{"compound": "LiAcCd2O4", "space_group": "Cmcm, No. 63", "method": "r2SCAN shifted to the HSE06 gap", "onset of direct absorption at 1 per μm [eV]": 3.29, "computed onset above band gap [eV]": 0.55, "onset of direct absorption at 10 per μm [eV]": 3.99, "direct absorption at 589 nm [per μm]": 0.00, "efficiency of an ideal solar cell 0.5 μm thick by direct absorption [%]": 2.0}